According to r2SCAN molecular dynamics, one impact of a neutral 25 eV Ne atom on Si(100)-2×1 fully covered by Cl-Si-Si-Cl dimers (perpendicular incidence, path 1.91 Å from one Si lying 1.2 Å below the top and 0.14 Å from a second Si lying 2.5 Å below the top, slab temperature 0 K, depths referenced to the highest host atom, positive downward) (remark: one trajectory, not a mean) has a kinetic energy of the projectile at t = 0.8 fs of 25.01 eV, a kinetic energy of the projectile at t = 5 fs of 24.94 eV, a kinetic energy of the projectile at t = 9.3 fs of 24.76 eV, a kinetic energy of the projectile at t = 13.5 fs of 24.65 eV, a kinetic energy of the projectile at t = 17.7 fs of 24.75 eV and a kinetic energy of the projectile at t = 21.9 fs of 24.66 eV. At the r2SCAN molecular dynamics level, one impact of a neutral 5 eV H atom on structurally rearranged model of a-Si3N4 with F and NH species (incidence normal to the surface, impact site 0.1 Å from the uppermost Si atom, passing 0.69 Å from F sitting 0.6 Å above the top and 0.10 Å from Si sitting 0.8 Å below the top, target at 0 K, depths relative to the host's topmost atom, positive down) (remark: the total energy wasn't well conserved; one trajectory, not a mean; a learned potential made the glass) shows a kinetic energy of the projectile at t = 14.6 fs of 3.89 eV, a kinetic energy of the projectile at t = 16.9 fs of 3.99 eV, a kinetic energy of the projectile at t = 24.1 fs of 0.51 eV, a kinetic energy of the projectile at t = 26.4 fs of 1.83 eV, a kinetic energy of the projectile at t = 36.7 fs of 3.47 eV and a kinetic energy of the projectile at t = 44.1 fs of 3.28 eV.